Compound  Method  Zero-point correction to Eg calculated with r2SCAN phonons [meV]  Eg(300 K) − Eg(static) with r2SCAN phonons [meV]  Temperature derivative of the energy gap at T ≈ 300 K, with r²SCAN phonons [meV/K]
rhombohedral Al4C3  r2SCAN's harmonic phonons, and in part a learned potential's expansion of a structure that it relaxed and DFT didn't  -245  -300  -0.359